First-principles data

formula	case	theory	remark	E(adsorbed products) − E(separated reactants) [eV]	reaction energy to the fully separated products, referenced to the separated reactants [eV]
amorphous Al2O3 surface with an OH density of 7.2 nm⁻²	reaction O-[C5H15N2Si]* + MoO2Cl2 → O-MoO2Cl* + [C5H15N2Si]Cl at a full inhibitor layer of tris(dimethylamino)(methyl)silane (bound by SiMe(NMe2)3 + H* → SiC5H15N2* + C2H7N; 1.8 per nm²), less one molecule per cell,, 1.11 nm² supercell	rev-vdW-DF2//r²SCAN+rVV10	not checked against measurements; one patch of a glass that a learned potential made; the slab has a lower form	-0.36	0.31